First-principles data

At the DFT (r2SCAN) level, the (001) MoFeSi2 surface (P21, no. 4) (9.4 Å film) shows a density of states within about 0.2 eV of the Fermi energy of 0.568 states/eV per atom, a spin polarisation in the vicinity of the Fermi level of -20.73 % and a max. atomic spin moment ms of 2.145 Bohr magnetons. At the DFT-PBE level, the (110) AuIrMn2 surface (P4/mmm, no. 123) (4.0 Å film) (remark: not the ground state) shows a density of states within about 0.2 eV of the Fermi energy of 0.847 states/eV per atom, a spin polarisation in the vicinity of the Fermi level of 26.41 % and a max. atomic spin moment ms of 4.177 Bohr magnetons. According to r2SCAN+SOC, a film, in (100) orientation, of SnSb (about 15 Å thick, with Pb for the outermost Sn) has a density of states within about 0.2 eV of the Fermi energy of 0.403 states/eV per atom. At the DFT (LDA) level, the (001) ZnMg2 surface (C2/m, no. 12) (21.3 Å film) (remark: doubtful: the k-mesh, or the interpolation on it, may be too coarse) shows a density of states within about 0.2 eV of the Fermi energy of 0.365 states/eV per atom.